Calculated properties

According to r2SCAN meta-GGA, Ni4SnGeO8 [F-43m] has a magnetic moment per atom of 0.00 Bohr magnetons per atom.